Computed values

near-interfacial O_i defect in an a-Al2O3/a-InGaZn4O7 stack, 0.6 Å into the amorphous InGaZn4O7 from interface 2, bonded to 1 In + 1 O + 1 Zn at charge 0, bonded to 1 Al + 2 In + 1 Zn at charge -2 | DFT-r2SCAN (remark: one site in one model; shallow levels aren't counted) | stable charge state at the VBM of amorphous InGaZn4O7: 0.00 e | thermodynamically stable charge state for E_F at the a-InGaZn4O7 CBM: -2 e